At the r2SCAN+rVV10 level, the etch step *AlBr + *Br → AlBr2(g) (the Al is an adatom, and takes Br from the terrace) on NiAl(110) with 4.3 Br per nm² on the terrace (0.92 nm² cell) shows a r(Al-Br) at the TS, bond formed of 2.81 Å, a Ni-Br separation at the saddle point (bond broken in the reaction) of 2.72 Å and a ν_imag of the transition state (lower bound) of 47 1/cm.